Computed values

formula; space group; case; experimental value; method; remark; result
cubic Ba₂TiMnO₆; Fm3̄m, no. 225; V_{O}⁰, 30-atom cell, from the pure elements; -; GGA-PBEsol; not the ground state; energy of formation 3.5 eV
rhombohedral B₂NP; R3m, no. 160; (112̄0) surface plane, 7.3 Å film; -; GGA-PBE; -; surface formation energy 0.5 J/m²
tetragonal sodium zinc antimonide; P4/nmm, no. 129; (100) surface plane, 11.0 Å film; -; DFT-LDA; doubtful: it includes the strain energy of another functional's geometry; surface formation energy 0.5 J/m²
tetragonal iron monotelluride; P4/nmm, no. 129; -; ordered moment 2 μB (for Fe, approximate value, slight excess Fe, neutron diffraction); PBE+D3(BJ); -; "N(E) within ~0.2 eV of E_F 0.639 states/eV per atom; average v_F 3.270 10⁵ m/s; spin polarisation in the vicinity of the Fermi level 19.77 %; maximum local spin moment 2.039 μ_B"